{"compound": "wurtzite-structure GaN containing 8.33 at.% beryllium and 8.33 at.% tin relative to total cations", "system": "stress-free, one quasi-random Ga40Be4Sn4N48 cell", "method": "LDA", "remark": "not checked against measurements", "thickness-mode electromechanical coupling coefficient kt² [%]": 1.8}
{"compound": "wurtzite AlN doped with 25% Dy on the cation sites", "system": "stress-free, one quasi-random Al36Dy12N48 cell", "method": "r²SCAN", "remark": "the same calculation in r2SCAN+rVV10 missed its lab check", "thickness-mode electromechanical coupling coefficient kt² [%]": 9.7}
{"compound": "wurtzite AlN doped with 33.3% Lu on the cation sites", "system": "(0001) film at 0% biaxial strain, one quasi-random Al32Lu16N48 cell", "method": "r²SCAN+rVV10", "remark": "this method missed its lab check", "thickness-mode electromechanical coupling coefficient kt² [%]": 16.0}
{"compound": "wurtzite GaN doped with 20.8% Sc on the cation sites", "system": "stress-free, one quasi-random Ga38Sc10N48 cell", "method": "HSE", "remark": "not checked against measurements", "thickness-mode electromechanical coupling coefficient kt² [%]": 5.0}
{"compound": "wurtzite-structure GaN containing 25 at.% zinc and 12.5 at.% niobium relative to total cations", "system": "stress-free, one quasi-random Ga30Zn12Nb6N48 cell", "method": "LDA", "remark": "not checked against measurements", "thickness-mode electromechanical coupling coefficient kt² [%]": 3.5}
{"compound": "wurtzite Al0.75Sc0.25N doped with 2.08% Lu on the cation sites", "system": "stress-free, one quasi-random Al35Sc12LuN48 cell", "method": "HSE", "remark": "the same calculation in r2SCAN+rVV10 missed its lab check", "thickness-mode electromechanical coupling coefficient kt² [%]": 16.4}
{"compound": "wurtzite-structure GaN containing 12.5 at.% magnesium and 12.5 at.% germanium relative to total cations", "system": "stress-free, one quasi-random Ga36Mg6Ge6N48 cell", "method": "LDA", "remark": "not checked against measurements", "thickness-mode electromechanical coupling coefficient kt² [%]": 2.3}
{"compound": "wurtzite-structure AlN containing 25 at.% strontium and 25 at.% titanium relative to total cations", "system": "stress-free, one quasi-random Al24Sr12Ti12N48 cell", "method": "LDA", "remark": "the same calculation in r2SCAN+rVV10 missed its lab check", "thickness-mode electromechanical coupling coefficient kt² [%]": 12.7}
{"compound": "wurtzite AlN with Sc on 25% of the cation sites", "system": "(0001) film at +2% biaxial strain, one quasi-random Al36Sc12N48 cell", "method": "GGA-PBEsol", "remark": "the same calculation in r2SCAN+rVV10 missed its lab check", "thickness-mode electromechanical coupling coefficient kt² [%]": 30.2}
{"compound": "wurtzite GaN doped with 16.7% Gd on the cation sites", "system": "(0001) film at +2% biaxial strain, one quasi-random Ga40Gd8N48 cell", "method": "LDA", "remark": "not checked against measurements", "thickness-mode electromechanical coupling coefficient kt² [%]": 8.2}
{"compound": "wurtzite-structure AlN containing 8.33 at.% strontium and 8.33 at.% germanium relative to total cations", "system": "stress-free, one quasi-random Al40Sr4Ge4N48 cell", "method": "r²SCAN", "remark": "the same calculation in r2SCAN+rVV10 missed its lab check", "thickness-mode electromechanical coupling coefficient kt² [%]": 4.7}
{"compound": "wurtzite GaN doped with 16.7% In on the cation sites", "system": "(0001) film at +1% biaxial strain, one quasi-random Ga40In8N48 cell", "method": "GGA-PBEsol", "remark": "not checked against measurements", "thickness-mode electromechanical coupling coefficient kt² [%]": 2.6}